DFT results

With LDA (VWN), we obtain for orthorhombic GeO4Zr in Cmmm a conduction-band effective mass of 0.37 mₑ. Calculations on RhCoAl2 in Fm-3m with HSE06 yield a DOS near EF (about ±0.2 eV) of 0.192 states/eV per atom and a mean magnitude of the group velocity on the Fermi surface of 5.891 10⁵ m/s. Calculations on HfTi4ZrN6 in P4/mmm with PBEsol yield a volume per atom of 10.2 Å³ per atom. With HSE12s, we obtain for trigonal CTa2 in P-31m a DOS near EF (about ±0.2 eV) of 0.267 states/eV per atom. Calculations on Cd3Hg3S4Te2 in P3m1 with r2SCAN yield a volume per atom of 28.7 Å³ per atom. With MS1, we obtain for trigonal HfO6SnTi in P312 a conduction-band effective mass of 0.87 mₑ. Calculations on rhombohedral O3RbRu in R-3m with LDA yield a DOS near EF (about ±0.4 eV) of 0.363 states/eV per atom. Calculations on orthorhombic C3NbTaV in Imm2 with OFR2 yield a DOS near EF (about ±0.2 eV) of 0.453 states/eV per atom.